| formula | symmetry | system | functional | remark | result |
|---|---|---|---|---|---|
| Ti₂ZnN MAX phase | - | vanadium dopant on a Ti site, 1 of 16 replaced | DFT (LDA) | doubtful: it includes the strain energy of another functional's geometry | substitution energy 0.70 eV |
| In₂SnGeTe₄ | P2/m, monoclinic | neutral Sn-on-Ge antisite defect (SnGe), 32-atom cell, chemical potentials of the pure elements | BLYP | doubtful: it includes the strain energy of another functional's geometry | formation energy -0.07 eV |